crystal  system  method  remark  E_ads of the molecule (negative = bound) [eV]
amorphous SiO2 film surface with an areal OH density of 4.1/nm²  Si2Cl6 adsorbed, lateral cell area: 1.45 nm²  optB88-vdW//r2SCAN+rVV10  not checked against measurements; one patch of a glass that a learned potential made; the slab has a lower form  -1.03